r²SCANh run on LuOI (P4/nmm, #129) finished: total magnetic moment per atom = 0.00 μ_B/atom
r²SCAN+D4 run on IrMo2Te4I3 (P312) finished: ΔE_f = -0.25 eV atom⁻¹
r2SCAN run on K2Cu3O6 (C2/m) finished: maximum atomic magnetic moment μ_max = 0.11 Bohr magnetons, spontaneous magnetization = 0.07 T, abs(P(E_F)) = 100 %, FM stabilisation energy against the most favourable competing order = 21 meV per magnetic atom
r2SCAN run on LaGd7Be4O16 (P1, #1) (remark: the magnetic order is undecided) finished: maximum atomic magnetic moment μ_max = 6.87 Bohr magnetons, spontaneous magnetization = 0.25 T, FM stabilisation energy against the most favourable competing order = -2 meV per magnetic atom
r2SCAN run on NiB (Pnma) finished: shear modulus G = 122 GPa, tensile modulus = 319 GPa
HSE06 run on RuOF3 (Cc, #9) finished: maximum atomic magnetic moment μ_max = 1.33 Bohr magnetons, spontaneous magnetization = 0.00 T
HSE06 run on Tl2Pt3Se4 (Fmmm, #69) finished: computed smallest direct gap = 1.21 eV, computed E_g (with SOC) = 0.70 eV
HSE06 run on KCO2F (I41cd) finished: computed smallest direct gap = 7.68 eV
r²SCAN+rVV10 run on α-K2Te2 finished: bulk modulus = 16 GPa
r²SCAN+rVV10 run on LiU3Sb5 (P6_3/mcm, #193) finished: maximum atomic magnetic moment μ_max = 2.39 Bohr magnetons, spontaneous magnetization = 0.12 T, abs(P(E_F)) = 17 %, FM stabilisation energy against the most favourable competing order = -9 meV per magnetic atom
rev-vdW-DF2 run on NaSnF3 (R3c, #161) finished: cell volume per atom = 16.9 Å³ per atom
r2SCAN run on VCoGa8 (P4/mmm, #123) finished: cell volume per atom = 17.4 Å³ per atom